Simulation summary

the reaction SiH2I2* → SiHI2* + H* on Ni/Si-terminated NiSi(111) precovered with 6.9 Cl per nm², 1.16 nm² cell
functional: optB88-vdW//rev-vdW-DF2
remark: not checked against measurements; it may split as it lands; the layer rearranges into a higher form than its reference, and a lower one may exist
ΔEr (each adsorbed species calculated separately): 0.45 eV

reaction of the WO3 model cluster WO2(OH)-OWO2OH with two molecules of HF in water that breaks the W–O bond, 3 further explicit waters, etchant at 1 mol/L, its parts already together, a path on which the metal first binds the new group
functional: ωB97M-V/SMD//B3LYP-D4
remark: this method missed its lab check; includes the metal's uptake of water; the metal may hold too few waters; forms with a further bridge, which can be much lower, were left out
electronic energy ΔE of the prereaction complex referenced to the free reactants: -89.8 kJ mol⁻¹
electronic energy ΔE of transition state 1 (hydrogen transfer and W–F bond formation) referenced to the free reactants: -90.9 kJ mol⁻¹
electronic energy of the 1st intermediate (target bond intact, non-water ligand added to the metal) minus the sum of the electronic energies of the isolated reactants: -147.4 kJ mol⁻¹
relative electronic energy of TS2 (H transfer, separated reactants as zero): -112.4 kJ mol⁻¹
second-intermediate electronic energy (bond not yet cleaved, incoming non-water group coordinated to the metal, zero at infinitely separated reactants): -129.3 kJ mol⁻¹
ΔE(TS3, W–O cleavage) relative to isolated reactants: -87.9 kJ mol⁻¹

amorphous In-Ga-Zn oxide (In:Ga:Zn = 5:1:6), O atom (bonded to 2 In and 1 Zn; 2.72 Å from the defect) at an O vacancy holding one H (charge +1; as H on metal; the missing O was bonded to 2 In and 2 Zn; nearest metals Zn at 1.7 Å, In at 2.0 Å, In at 2.6 Å, Zn at 2.8 Å and Zn at 3.0 Å)
functional: HSE06 on r²SCAN geometries
remark: such values missed their lab check; a learned potential made the glass
¹⁷O QCC (C_Q): 4.56 MHz

the second intermediate in the aqueous cleavage of the Zr-O bond of Zr(OH)F2-OZr(OH)3 (a cluster model of ZrO2) by F⁻, 3 further explicit waters, etchant at 1 mol/L, a path on which the metal first binds the new group; at this point: with the bond whole and a new group other than water on the metal
functional: ωB97M-V/SMD//B3LYP-D4
WBI(Zr–O_leaving): 0.45
partial charge on the central Zr from IAO population analysis: 1.82 e
IAO charge on the leaving O: -0.84 e